First-principles data

- W2ZrNbC4 (P2/m, monoclinic), on the lattice of HfZrW2C4: HSE06 DOS near E_F (about ±0.2 eV) 0.289 states/eV per atom